{"compound": "Pb₂ZnO₃", "space_group": "#99", "system": "Pb-site In (In(Pb)) (site 3 of 4), doped with 12.5% indium", "method": "rev-vdW-DF2", "net spin moment of the cell [μB]": 0.969, "largest spin moment on one atom [μB]": 0.236}
{"compound": "rutile SnO₂", "space_group": "#136", "system": "neutral vacancy on the Sn sublattice (V(Sn)), 24-atom simulation cell", "method": "GGA-PBE", "net spin moment of the cell [μB]": 3.993, "largest spin moment on one atom [μB]": 0.406}
{"compound": "Li₆GeMoO₈", "space_group": "#3", "system": "neutral Mo on the Li site (Mo(Li)) (site 5 of 6), 32-atom simulation cell", "method": "SCAN", "net spin moment of the cell [μB]": 1, "largest spin moment on one atom [μB]": 1.126}
{"compound": "ZnPb2SnO5", "space_group": "P3m1", "system": "Cl substituting for O (site 2 of 5), 1 in 20", "method": "rev-vdW-DF2", "remark": "doubtful", "net spin moment of the cell [μB]": 0.424, "largest spin moment on one atom [μB]": 0.047}
{"compound": "H₄NF phase I", "system": "N-site S (S(N)), 1 in every 6 substituted", "method": "GGA-PBEsol", "remark": "doubtful", "net spin moment of the cell [μB]": 0.333, "largest spin moment on one atom [μB]": 0.004}
{"compound": "alpha-Si₃N₄", "system": "Si-site Al (Al(Si)) (site 1 of 2), 1 in every 12 substituted", "method": "GGA-PBEsol", "remark": "doubtful", "net spin moment of the cell [μB]": 0.486, "largest spin moment on one atom [μB]": 0.097}
{"compound": "ZnSiO₃", "space_group": "#44", "system": "O-site N (N(O)) (site 3 of 4), 1 in every 30 substituted", "method": "GGA-PBEsol", "net spin moment of the cell [μB]": 1, "largest spin moment on one atom [μB]": 0.468}
{"compound": "In₂Al₄NP₅", "space_group": "#1", "system": "neutral vacancy on the Al sublattice (V(Al)) (site 3 of 4), 24-atom simulation cell", "method": "r2SCANh", "remark": "doubtful", "net spin moment of the cell [μB]": 0.500, "largest spin moment on one atom [μB]": 0.107}
{"compound": "Bi₂O₂Se", "space_group": "#139", "system": "Se-site Sb (Sb(Se)), 1 in every 5 substituted", "method": "r²SCAN", "remark": "doubtful", "net spin moment of the cell [μB]": 1, "largest spin moment on one atom [μB]": 0.218}
{"compound": "ordered Ga₁.₅Al₀.₅O₃", "space_group": "#146", "system": "O-site N (N(O)) (site 1 of 2), doped with 16.7% nitrogen", "method": "GGA-PBE", "net spin moment of the cell [μB]": 1, "largest spin moment on one atom [μB]": 0.525}
{"compound": "t-HfO₂", "system": "O-site F (F(O)), biaxial ε_∥ = -3% on (001), 12.5% F", "method": "r²SCAN", "remark": "doubtful", "net spin moment of the cell [μB]": 0.192, "largest spin moment on one atom [μB]": 0.045}
{"compound": "In₅GaN₆", "space_group": "#25", "system": "neutral native N interstitial (Nᵢ), 24-atom simulation cell", "method": "GGA-PBE", "remark": "doubtful: the moment doesn't fit the electron count, so bands are partly filled on this k-mesh", "net spin moment of the cell [μB]": 1.5, "largest spin moment on one atom [μB]": 0.267}
{"compound": "ordered Mg₀.₅Zn₀.₅O", "space_group": "#166", "system": "Zn-site Cu (Cu(Zn)), +1% (0001) biaxial strain ({111} of the parent cubic lattice), 1 out of 7 replaced", "method": "PBEsol+U", "net spin moment of the cell [μB]": 1, "largest spin moment on one atom [μB]": 0.555}
{"compound": "ordered Mg₀.₄Zn₀.₆O", "space_group": "#44", "system": "O-site N (N(O)) (site 3 of 3), doped with 10% nitrogen", "method": "r²SCAN", "net spin moment of the cell [μB]": 0.999, "largest spin moment on one atom [μB]": 0.542}
{"compound": "alpha-V₂O₅", "system": "neutral vacancy on the vanadium sublattice (v(V)), 28-atom simulation cell", "method": "DFT-LDA", "net spin moment of the cell [μB]": 1, "largest spin moment on one atom [μB]": 0.583}
{"compound": "LuBi₂O₄Cl", "space_group": "#123", "system": "Bi-site Ti (Ti(Bi)), doped with 25% titanium", "method": "SCAN", "net spin moment of the cell [μB]": 1, "largest spin moment on one atom [μB]": 0.764}